Simulation summary

Compound & Symmetry & Functional & Result \\
\hline
Si$_{2}$S$_{3}$O & C2, no. 5 & HSE06+BSE & binding energy of the lowest direct exciton 0.513 eV; refractive index at 589 nm with excitons 2.290 \\
AgRbH$_{2}$Br$_{4}$ & I222, no. 23 & HSE06+BSE & binding energy of the lowest direct exciton 0.748 eV; energy of the lowest bright exciton 3.711 eV; refractive index at 589 nm with excitons 1.998 \\